Calculated properties

YAgSeS in P3m1, 1 + 1 superlattice
functional: DFT-r2SCAN
density: 5.179 g/cm³
mean distance to the nearest neighbour: 2.653 Å
lattice constant a: 4.093 Å
lattice constant c: 6.803 Å
mean distance from S to its 4 nearest neighbours: 2.681 Å
mean distance from Se to its 4 nearest neighbours: 2.756 Å

IrMoV2 in Fm-3m
functional: DFT-r2SCAN
density: 11.66 g/cm³
mean distance to the nearest neighbour: 2.623 Å
lattice constant a: 6.057 Å
mean distance from the Ir site to its 8 nearest neighbours: 2.623 Å

Na2NbO6Ta in Imm2
functional: DFT-r2SCAN
density: 5.584 g/cm³
mean distance to the nearest neighbour: 2.029 Å
lattice constant a: 5.590 Å
lattice constant b: 7.852 Å
lattice constant c: 5.635 Å
mean distance from the Na site to its 12 nearest neighbours: 2.806 Å

GaO8P2Rb3 in C2/m
functional: DFT-r2SCAN
density: 4.316 g/cm³
mean distance to the nearest neighbour: 1.859 Å
lattice constant a: 9.248 Å
lattice constant b: 5.297 Å
lattice constant c: 8.107 Å
β of the conventional cell: 90.18 °

BrClLiNa in Pmm2
functional: DFT-HSE06
density: 2.205 g/cm³
mean distance to the nearest neighbour: 2.522 Å
mean distance from Li to its 4 nearest neighbours: 2.492 Å
mean distance from Na to its 4 nearest neighbours: 2.742 Å

AsIn3PSb in C222
functional: DFT-r2SCAN
density: 5.343 g/cm³
mean distance to the nearest neighbour: 2.646 Å
lattice constant a: 6.190 Å
lattice constant b: 18.56 Å
lattice constant c: 6.190 Å
mean distance from the In site to its 4 nearest neighbours: 2.683 Å

Ca2Se4Si in Ama2
functional: DFT-r2SCAN
density: 3.848 g/cm³
mean distance to the nearest neighbour: 2.458 Å
lattice constant a: 9.940 Å
lattice constant b: 10.30 Å
lattice constant c: 7.149 Å
mean distance from Se to its nearest neighbour: 2.280 Å

Ca2Sn4Se5S in Cmmm
functional: DFT-PBEsol
density: 5.277 g/cm³
mean distance to the nearest neighbour: 2.911 Å
lattice constant a: 5.898 Å
lattice constant b: 17.77 Å
lattice constant c: 5.897 Å
mean distance from S to its 6 nearest neighbours: 2.916 Å

N5Ta2Ti2V in P-6m2
functional: DFT-r2SCAN
density: 9.668 g/cm³
mean distance to the nearest neighbour: 2.145 Å
lattice constant a: 2.888 Å
lattice constant c: 13.76 Å
mean distance from the Ti site to its 6 nearest neighbours: 2.152 Å

Lu3ScS3O4 in Amm2
functional: DFT-HSE06
density: 7.098 g/cm³
mean distance to the nearest neighbour: 2.194 Å
lattice constant a: 8.023 Å
lattice constant b: 3.644 Å
lattice constant c: 11.69 Å
mean distance from Lu to its 4 nearest neighbours: 2.213 Å

FeGaMn in I4mm
functional: DFT-PBEsol
density: 8.371 g/cm³
mean distance to the nearest neighbour: 2.467 Å
lattice constant a: 2.992 Å
lattice constant c: 7.999 Å
mean distance from the Fe site to its 14 nearest neighbours: 2.659 Å

Al3CaGe in Cm
functional: DFT-PBEsol
density: 3.191 g/cm³
mean distance to the nearest neighbour: 2.683 Å
lattice constant a: 6.027 Å
lattice constant b: 5.964 Å
lattice constant c: 6.236 Å
β of the conventional cell: 116.0 °

AlCu in Amm2
functional: DFT-r2SCAN
density: 5.139 g/cm³
mean distance to the nearest neighbour: 2.451 Å
lattice constant a: 2.731 Å
lattice constant b: 10.34 Å
lattice constant c: 6.216 Å
mean distance from the Cu site to its first shell of neighbours: 2.663 Å
experimental value: AlCu (η, C2/m): density = 5.31 g/cm³

Cl6FrRu in R-3
functional: DFT-PBEsol
remark: not the ground state; doubtful
density: 3.970 g/cm³

AlCd2LiS4 in I-42m
functional: DFT-r2SCAN
density: 3.562 g/cm³
mean distance to the nearest neighbour: 2.358 Å
lattice constant a: 5.745 Å
lattice constant c: 10.93 Å
mean distance from the Li site to its 4 nearest neighbours: 2.478 Å

Pb3HgTe4 in P4/mmm
functional: DFT-r2SCAN
density: 8.290 g/cm³
mean distance to the nearest neighbour: 3.187 Å
lattice constant a: 4.548 Å
lattice constant c: 12.90 Å
mean distance from the Hg site to its 6 nearest neighbours: 3.201 Å